r2SCAN meta-GGA gives an O atom (bonded to 2 In and 1 Ga; to 2 In and 2 Ga without the defect; 2.53 Å from the defect) at an O vacancy holding one H (charge -1; as H on metal; the missing O was bonded to 3 Ga; nearest metals Ga at 1.9 Å, Ga at 2.4 Å, Ga at 2.5 Å, Ga at 2.7 Å and Zn at 3.4 Å) in amorphous InGaZnO4 quenched at 3 K/ps (remark: not checked against measurements; a learned potential made the glass; it may ionize in a larger cell; metals trap two of the electrons, and in HSE06 such forms are almost never as stable as charge +1; without the cell's charged background, about 0.2 eV higher per unit of positive charge; with the core hole its sign may differ) an initial-state O 1s core-level binding energy shift relative to the O average in the defect-free film of -0.78 eV and an initial-state ΔBE(O 1s) vs. the same atom without the defect of -0.30 eV.